Simulation summary

According to PBEsol on HSE06 geometries, an Au dopant on a Mg site in MgO (charge 0, spin 1/2, about D4h symmetry, nucleus: Mg with 6 O at 1.93 to 2.13 Å, 4.3 Å from the atom with the most spin, mean of 2 alike) has an e²qQ/h for ²⁵Mg of -10.4 MHz and a site spin magnetisation (Voronoi-cell integration) of -0.001 electrons.